Simulation summary

Within DFT-r2SCAN, Hf2B (space group R-3m) is found to have a formation energy of -0.38 eV per atom.
Heusler Ru2TiSn (space group Fm-3m) was studied in DFT-r2SCAN, where its formation energy equals -0.65 eV per atom.
Y5P4S (space group I4/m) was studied in r2SCAN+rVV10, where its formation energy equals -2.03 eV per atom.
Ga16 O32 Rh1 Sn7 (space group Cm, No. 8) was studied in DFT-r2SCAN, where its formation energy equals -1.76 eV per atom.